tetragonal KTl₃F₄ (potassium thallium fluoride) (space group #129) by r2SCAN => electronic permittivity by r2SCAN 3.62
PbO (space group Pnma) by r2SCAN => electronic permittivity by r2SCAN 5.97
MgIn2Se2S2 (space group Imma) by r2SCAN => electronic permittivity by r2SCAN 7.14
orthorhombic BaY₂Te₄ (barium yttrium telluride) (space group #62) by r2SCAN => electronic permittivity by r2SCAN 7.51
monoclinic Lu₄N₁₇Na₂PSi₈ (space group #8) by r2SCAN => electronic permittivity by r2SCAN 4.40
monoclinic Mg₂TaN₃ (magnesium tantalum nitride) (space group #14) by r2SCAN => electronic permittivity by r2SCAN 7.11
chalcopyrite-type BeP₂Si by r2SCAN => electronic permittivity by r2SCAN 8.67
orthorhombic Li₂O₇S₂ (space group #62) by r2SCAN => electronic permittivity by r2SCAN 2.30